r²SCAN gives an In atom (bonded to 6 O; 3.94 Å from the defect) at an O vacancy holding two H (charge +2; as one H on metal and a hydroxyl; the missing O was bonded to 4 In; nearest metals In at 2.1 Å, In at 2.1 Å, In at 2.4 Å, In at 2.6 Å and In at 3.5 Å) in amorphous In2O3 (remark: not checked against measurements; a learned potential made the glass; without the cell's charged background, about 0.2 eV higher per unit of positive charge; with the core hole its sign may differ) an initial-state In 1s core-level shift (CLS) from the mean In binding energy in the defect-free film of -0.58 eV and a ΔE$_{B}$(In 1s, initial state) with respect to the same site in the defect-free cell of 0.14 eV. r²SCAN gives an In atom (bonded to 5 O; to 6 O without the defect; 2.68 Å from the defect) at interstitial H (charge -1; as H on metal; nearest metals In at 1.8 Å, Zn at 2.2 Å, Zn at 2.5 Å, In at 2.7 Å and In at 3.0 Å) in amorphous In-Zn-O with In:Zn = 2:1 (remark: not checked against measurements; a learned potential made the glass; usually not the lowest form at this charge; includes a lasting rearrangement of the glass; without the cell's charged background, about 0.2 eV higher per unit of positive charge; with the core hole its sign may differ) an initial-state In 1s core-level shift (CLS) from the mean In binding energy in the defect-free film of 0.41 eV and a ΔE$_{B}$(In 1s, initial state) with respect to the same site in the defect-free cell of 0.24 eV.